Q: What does DFT (PBEsol) give for CoIrZn (space group I4mm, No. 107)?
A: The lattice parameter a is 2.662 angstrom and the c-axis length is 10.63 angstrom.